Calculated properties

Calculations on HfZr2PtAuNiAl3 (#44) with r2SCAN+rVV10 yield a cell volume per atom of 17.1 A^3/atom.